Simulation summary

Task: estimate the r2SCAN+D4 result for a (0001) slab of PtAuTe4 (No. 164).
Answer: surface formation energy 0.25 J/m2

Task: estimate the r2SCAN+rVV10 result for a (11-1) slab of AgSn2Sb3 (No. 9).
Answer: surface formation energy 0.54 J/m2